First-principles data

| formula | symmetry | system | method | remark | surface energy [J/m²] |
|---|---|---|---|---|---|
| zinc blende AlN | - | (3 3 1) surface | r2SCAN+rVV10 | may be polar | 3.50 |
| orthorhombic CuPtHf | Cmcm | (1 3 0) surface | DFT-r2SCAN | - | 1.83 |
| orthorhombic Th2Se3 | Pnma | (2 0 1) surface | DFT-r2SCAN | - | 0.77 |
| SrLa3Mn3AlSi4B12 | P1 | (010) surface | DFT-r2SCAN | - | 1.54 |
| tetragonal GaFe | P4/mmm | (1 0 0) surface | DFT-r2SCAN | - | 1.45 |
| orthorhombic SiS2 | - | (0 1 0) surface | DFT-r2SCAN | - | 0.03 |
| ScMgCu4 | F-43m | (211) surface | DFT-r2SCAN | - | 1.63 |
| orthorhombic Al2CO | Pna2_1 | (0 1 1) surface | DFT-r2SCAN | may be polar | 2.00 |
| orthorhombic SnIr5VScB2 | Pmc2_1 | (0 1 1) surface | DFT-r2SCAN | - | 1.78 |
| rhombohedral BaCa2As2O8 | R-3 | (0001) surface | DFT-r2SCAN | - | 0.60 |
| tetragonal V2LaBaO6 | P4/mmm | (2 0 1) surface | DFT-r2SCAN | - | 1.23 |
| cubic BeFeSi2 | Fm-3m | (3 3 1) surface, spin-paired calculation | DFT-r2SCAN | perhaps lowered by a distortion | 0.06 |